DFT-r2SCAN predicts that rock-salt YS has a crystallographic density Dx of 4.76 g/cm^3, a signed distance to the hull of all other phases (positive above) of -28 meV atom⁻¹, an E_coh of 5.80 eV/atom and a density of states at the Fermi level of 0.45 per eV per atom. Measurements on it find a density of 4.92 g/cm³ (cubic).